Calculated properties

[HISS] near-interfacial V_O in an amorphous Hf₀.₅Zr₀.₅O₂/SiO₂ bilayer, both layers amorphous, 5.4 Å into the amorphous SiO2 from interface 1, total charge 0, reaction: Si-Si + H2 → Si-H + H-Si (remark: one path at one site in one model; not checked against measurements): formation energy of the initial state from the neutral site and gas-phase H₂ = -0.02 eV, relative energy of the transition state (zero: separated neutral site and H₂ gas molecule) = 3.48 eV